Calculated properties

At the r2SCAN meta-GGA level, LiGdIrH₆ (F4̄3m, #216) (remark: the magnetic order is undecided) shows a maximum on-site magnetic moment of 6.88 Bohr magnetons, a μ_0M_s of 0.00 T, an abs(P(EF)) of 0.0 % and an E(lowest non-FM order) − E(FM) of -3.8 meV per magnetic atom.